DFT results

## HfI4 adsorbed on hydroxylated anatase TiO2(001), with 4.7 terminal OH per nm², coverage 0.78 per nm², intact
r²SCAN+rVV10 results
remark: the real surface's reconstruction is left out
shortest bond from adsorbate I to surface Ti: 3.06 Å
shortest bond from adsorbate Hf to surface O: 2.06 Å
largest change in Hf-I bond length on adsorption: 0.257 Å

## SiI4 adsorbed on bare TiN(100), coverage 0.86 per nm², intact
r²SCAN+rVV10 results
remark: partly dissociated, with a bond stretched by over 18%; at best metastable, as a reacted form is lower in r2SCAN+rVV10
shortest bond from adsorbate I to surface Ti: 2.85 Å
shortest bond from adsorbate Si to surface Ti: 2.68 Å
largest change in I-Si bond length on adsorption: 0.480 Å